Simulation summary

formula; symmetry; system; functional; remark; result
NbMoS4; R3m; +1.5% shear, axes [11-20] and [1-100]; rVV10; -; "density of states within about 0.2 eV of the Fermi level 0.478 states/eV per atom; energy relative to the unstrained cell 0.834 meV/atom; shear stress 0.940 GPa"
BaIrPtO6; P312; -0.5% isotropic strain within the (0001) plane; DFT-LDA; -; "density of states within about 0.2 eV of the Fermi level 0.793 states/eV per atom; spin polarisation near the Fermi level 5.67 %; largest spin moment on one atom 0.387 μB"
Zr3Ru3Ge2Si; P-62m; -; DFT (PBEsol); -; density of states within about 0.2 eV of the Fermi level 0.455 states/eV per atom
MoNiAg2Al6; Amm2; -; HISS; -; density of states within about 0.2 eV of the Fermi level 0.159 states/eV per atom
Fe2PtNi5; Cmmm; +0.5% biaxial strain in the (001) plane; DFT (PBEsol); -; "density of states within about 0.2 eV of the Fermi level 0.794 states/eV per atom; spin polarisation near the Fermi level -59.59 %; largest spin moment on one atom 2.906 μB; energy relative to the unstrained cell 0.434 meV/atom; mean in-plane stress, positive in tension 1.303 GPa"
Y4SeO2; R-3m; +1% isotropic strain within the (11-20) plane; hybrid DFT (HSE06); -; "density of states within about 0.2 eV of the Fermi level 0.318 states/eV per atom; energy relative to the unstrained cell 2.205 meV/atom; mean in-plane stress, positive in tension 1.769 GPa"
Sn2PtTe6; P-3m1; -2.4% biaxial strain in the (10-10) plane; r²SCAN+rVV10; -; "density of states within about 0.2 eV of the Fermi level 0.355 states/eV per atom; mean in-plane stress, positive in tension -1.473 GPa"
Mo3NbCN2; Imm2; -; DFT (r2SCAN); -; density of states within about 0.2 eV of the Fermi level 0.478 states/eV per atom
Ti2AuNiCu2In2; P-4m2; -; AM05; -; density of states within about 0.2 eV of the Fermi level 0.332 states/eV per atom
FeCoPtMn5; Pmm2; using the FeCoPtNi5 cell parameters; DFT (r2SCAN); -; "density of states within about 0.2 eV of the Fermi level 0.987 states/eV per atom; spin polarisation near the Fermi level 35.91 %; largest spin moment on one atom 3.107 μB"
Ge2S3Te; -; two-dimensional crystal; SCAN+rVV10; -; density of states within about 0.2 eV of the Fermi level 0.216 states/eV per atom
Ca2CuAgMnO2S2; I-4m2; -; DFT (r2SCAN); -; "density of states within about 0.2 eV of the Fermi level 0.174 states/eV per atom; spin polarisation near the Fermi level -38.00 %; largest spin moment on one atom 4.130 μB"
Y4Pt3Ga; Pmm2; under biaxial strain of +2% in the (001) plane, other dimensions fixed; DFT (PBEsol); -; "density of states within about 0.2 eV of the Fermi level 0.669 states/eV per atom; energy relative to the unstrained cell 11.04 meV/atom; mean in-plane stress, positive in tension 3.878 GPa"
Mo2GaSi; P63/mmc; -; DFT (r2SCAN); -; density of states within about 0.2 eV of the Fermi level 0.500 states/eV per atom
VSi; P213; -; r²SCAN+SOC; -; density of states within about 0.2 eV of the Fermi level 0.448 states/eV per atom
Mo5Ag2; C2/m; using the Mo5Cu2 cell parameters; optB88-vdW; -; density of states within about 0.2 eV of the Fermi level 0.765 states/eV per atom
D019 MoIr3; -; -1.5% isotropic strain within the (0001) plane; WC; doubtful: the average over energy may be far from the value at the Fermi level itself, and can even change the other way; density of states within about 0.2 eV of the Fermi level 0.585 states/eV per atom
Ni2AgIn4; R-3m; -; hybrid DFT (HSE06); -; density of states within about 0.2 eV of the Fermi level 0.360 states/eV per atom
Hf3ScP2; P-4m2; -; DFT (PBEsol); -; density of states within about 0.2 eV of the Fermi level 0.646 states/eV per atom
Mn5CoPd3Pt; P4mm; -; DFT (r2SCAN); -; "density of states within about 0.2 eV of the Fermi level 0.250 states/eV per atom; spin polarisation near the Fermi level 0.23 %; largest spin moment on one atom 4.221 μB"
SrNiGe2; Cmcm; +2.4% biaxial strain in the (010) plane; DFT (r2SCAN); -; "density of states within about 0.2 eV of the Fermi level 0.520 states/eV per atom; energy relative to the unstrained cell 7.478 meV/atom; mean in-plane stress, positive in tension 2.571 GPa"
Ca2Ag; P-62m; -; hybrid DFT (HSE06); doubtful; density of states within about 0.2 eV of the Fermi level 0.431 states/eV per atom
Nb5Ir4Pd; P4/mmm; -; DFT-LDA; -; density of states within about 0.2 eV of the Fermi level 0.826 states/eV per atom
Sr2Cr2O5; Pmmm; ferromagnetic (001) sheets with alternating magnetization; r²SCAN-L; doubtful; "density of states within about 0.2 eV of the Fermi level 0.481 states/eV per atom; spin polarisation near the Fermi level -20.75 %; largest spin moment on one atom 3.012 μB"